a-InGaZnO₄ (cooling rate 3 K/ps), O atom (bonded to 1 In, 1 Ga and 2 Zn at 1.87 to 2.20 Å), undefected host, quenched structure no. 7
functional: DFT (r2SCAN)
remark: such values missed their lab check; a learned potential made the glass
oxygen-17 quadrupolar coupling C_Q: -2.88 MHz
EFG asymmetry parameter η: 0.88